Computed values

Crystal & Symmetry & Case & Functional & Remark & Result \\
\hline
NbS & P-6m2 & -1% (10-10) biaxial strain & hybrid DFT (HSE06) & - & density of states within about 0.2 eV of the Fermi level 0.498 states/eV per atom; mean Fermi velocity 6.904 10⁵ m/s; energy relative to the unstrained cell 3.624 meV/atom; mean in-plane stress, positive in tension -3.942 GPa \\
GeSn8C & Cm & - & PET-OMat-S (machine-learned potential) & - & volume 30.4 Å³ per atom \\
CrO$_2$S$_3$Sb$_2$ & I4/mmm & AFM, alternating (001) planes & DFT (r2SCAN) & - & density of states within about 0.4 eV of the Fermi level 0.386 states/eV per atom; largest spin moment on one atom 3.031 μB \\
GaH$_5$K$_2$ & P4/mmm & - & DFT (LDA) & - & formation energy -0.24 eV per atom \\
Hf$_4$STe & Amm2 & - & r2SCAN+SOC & - & density of states within about 0.4 eV of the Fermi level 0.427 states/eV per atom \\
L21 InNi$_2$U & - & +2.4% (001) biaxial strain & DFT (r2SCAN) & without LO-TO splitting & highest zone-center phonon 164 cm⁻¹ \\
ScV2B6 & P6/mmm & - & DFT (LDA) & doubtful: it includes the strain energy of another functional's geometry & formation energy -0.86 eV per atom \\
Sb2AlP2As & I4/mmm & - & BEEF-vdW & - & elastic constant C44 27.57 GPa; Poisson's ratio (Hill average) 0.231; longitudinal speed of sound in a polycrystal 5.072 km/s; transverse speed of sound in a polycrystal 3.001 km/s; elastic Debye temperature 356.9 K \\